First-principles data

| Crystal | Symmetry | Case | Functional | Remark | Computed band gap [eV] | experimental value |
|---|---|---|---|---|---|---|
| Zr2Pd2Au (001) surface | Cmcm | slab thickness = 4.9 Å | BEEF-vdW | - | 0.00 | - |
| SrBi2O4 | R-3m | sheet, 2 layers | MS0 | - | 2.63 | - |
| Mg2C3 | Pnnm | - | HISS | - | 2.77 | - |
| Ba2ZrMnO6 | Fm-3m | - | DD-RSH-CAM | not the ground state | 3.34 | - |
| In2AlGaSe6 | P1 | - | DFT-LDA | - | 0.87 | - |
| Ge | R-3m | - | HSE06 hybrid DFT | doubtful | 0.00 | - |
| SrGa2O4 | Fd-3m | - | DFT-LDA | - | 2.01 | SrGa2O4 (phase not stated): optical gap = 4.7 eV (optical absorption) |
| MgNi2Al | Fm-3m | - | DFT (PBEsol) | - | 0.00 | - |
| CsTl2NbTeSe3 | Cm | - | DFT (PBEsol) | - | 1.32 | - |
| Cu2CoBr4 (101) surface | I-42m | slab thickness = 4.9 Å | HSE06 hybrid DFT | - | 2.95 | - |
| InAl4Sb5 | I-4m2 | (100) surface, 4.4 Å film | DFT (PBEsol) | - | 1.03 | - |
| hexagonal Laves phase YRu2 (10-10) surface | - | slab thickness = 9.0 Å | r2SCAN meta-GGA | - | 0.00 | bulk YRu2 (C14, P63/mmc): band gap = 0 eV (a metal, no gap) |
| TiNb | P4/mmm | (110) surface, 9.7 Å film | SOGGA | - | 0.00 | - |
| Ba2HfOS3 (010) surface | Immm | slab thickness = 12.4 Å | DFT-LDA | - | 1.22 | - |
| TaNb2Mo3 | P4/mmm | - | HSE06 hybrid DFT | - | 0.00 | - |
| Nb8Mn5Fe3 | Pm-3m | - | HSE06 hybrid DFT | - | 0.00 | - |
| CaTi2N3 (010) surface | Immm | slab thickness = 4.1 Å | DFT (PBEsol) | - | 0.00 | - |
| Zr3FeCu (100) surface | C2/m | slab thickness = 11.8 Å | HSE03 | - | 0.00 | - |
| K2InTiCl6 | R-3 | - | HSE06 hybrid DFT | doubtful | 2.66 | - |
| ThNiSi | I41md | (100) surface, 8.1 Å film | HSE06 hybrid DFT | - | 0.00 | - |
| YPt2Ga | - | (10-10)-oriented film, film thickness ~11 Å, plane indexed on the ordered lattice, Ni replacing the outermost Pt atoms | HSE06 hybrid DFT | - | 0.00 | - |
| Na2AgCl3 (001) surface | Immm | slab thickness = 11.7 Å | HSE06 hybrid DFT | - | 4.03 | - |
| SrMgAg2In2 (11-20) surface | P-3m1 | slab thickness = 9.4 Å | DFT (PBEsol) | - | 0.00 | - |
| LiGaSi2O6 clinopyroxene (001) surface | C2/c | slab thickness = 5.0 Å | DFT (PBEsol) | - | 1.91 | - |